First-principles data

Compound; Case; Theory; Remark; Shortest hydrogen bond (O-H···O), adsorbate H to acceptor [angstrom]; Largest Δr(O–H) upon adsorption [angstrom]; Largest Δr(C–O) upon adsorption [angstrom]; Largest Δr(C–F) upon adsorption [angstrom]
CF3COOH on amorphous SiO2 with 4.1 Si-CH3 groups/nm²; associative (non-dissociative) adsorption at 0.69 nm⁻²; r²SCAN+rVV10; one small patch, and a learned potential made the glass; 1.75; 0.023; -0.018; 0.005